{"compound": "monoclinic ordered InP0.4As0.6", "space_group": "C2, No. 5", "system": "Te_P, 1 in 6", "method": "PBEsol", "substitution energy E_sub [eV]": 0.53}
{"compound": "cubic Ni7Ir", "space_group": "Fm-3m, No. 225", "system": "In_Ir, 1 in 4", "method": "r²SCAN", "substitution energy E_sub [eV]": 0.15}
{"compound": "orthorhombic Ni2MgO4", "space_group": "Cmcm, No. 63", "system": "Sn_Ni, 1 in 12", "method": "HSE06", "remark": "doubtful: it includes the strain energy of another functional's geometry", "substitution energy E_sub [eV]": -2.15}
{"compound": "SrRuO3", "space_group": "C2221", "system": "K substituting for Sr (10-fold site), 1 in 8", "method": "vdW-DF", "remark": "doubtful: it includes the strain energy of another functional's geometry", "substitution energy E_sub [eV]": 3.00}
{"compound": "orthorhombic Te", "space_group": "P2_12_12_1, No. 19", "system": "Sb_Te (site 2 of 4), 1 in 32", "method": "HSE06", "remark": "doubtful: it includes the strain energy of another functional's geometry", "substitution energy E_sub [eV]": 0.63}
{"compound": "tetragonal Ta2NiO6", "space_group": "P4_2/mnm, No. 136", "system": "Ge_Ni, 1 in 4", "method": "PBEsol", "remark": "doubtful", "substitution energy E_sub [eV]": -0.34}
{"compound": "monoclinic Pb4Mg3S3Se4", "space_group": "Cm, No. 8", "system": "Sb_Se (site 4 of 4), 1 in 12", "method": "N12", "remark": "doubtful: it includes the strain energy of another functional's geometry", "substitution energy E_sub [eV]": 2.15}
{"compound": "rhombohedral CuAuRh2Sc4", "space_group": "R-3m, No. 166", "system": "Pd_Cu, 1 in 4", "method": "PBEsol", "substitution energy E_sub [eV]": -1.20}